Simulation summary

Calculations on a neutral missing oxygen atom (VO) in R-phase bismuth iron oxide (vs. pure elements, 40 atoms/cell) with r2SCAN yield a defect formation energy of 3.92 eV. Calculations on a neutral S vacancy in rock-salt MgS (space group Fm-3m) (32-atom cell, Mg-rich) with PBEsol yield a defect formation energy of 1.26 eV. With PET-OMat-S (machine-learned potential), we obtain for a neutral As vacancy in BaZnAsF (space group P4/nmm) (32-atom cell, from the pure elements) a defect formation energy of 2.24 eV. Calculations on a neutral missing silicon atom (VSi) (site 8 of 9) in trigonal Si<sub>3</sub>C (space group P3m1, No. 156) (C-rich case, periodic cell with 36 atoms) with PBEsol yield a defect formation energy of -0.79 eV. Calculations on Al_Sb[0] (site 4 of 6) in InGaAl4Sb6 (space group P3m1, #156) (36-atom supercell, referenced to the pure elements) with r2SCAN (remark: doubtful: it includes the strain energy of another functional's geometry) yield a defect formation energy of 2.00 eV. Calculations on a neutral titanium self-interstitial (Ti<sub>i</sub>) in trigonal titanium molybdenum carbide (TiMoC) (space group P3m1, No. 156) (vs. pure elements, 27 atoms/cell) with PET-OMAD-S (machine-learned potential) yield a defect formation energy of 5.10 eV. Calculations on a neutral nitrogen self-interstitial (N<sub>i</sub>) in hexagonal tantalum tungsten nitride (TaW<sub>2</sub>N<sub>3</sub>) (space group P-6m2, No. 187) (vs. pure elements, 24 atoms/cell) with PET-MAD-S 1.6 (machine-learned potential) yield a defect formation energy of 2.87 eV. With PET-OMat-S (machine-learned potential), we obtain for neutral germanium on the silicon site (GeSi) (next to 1 Ge and 3 Sn) in trigonal Si<sub>3</sub>Ge<sub>2</sub>Sn (space group P3m1, No. 156) (vs. pure elements, 24 atoms/cell) a defect formation energy of -0.06 eV.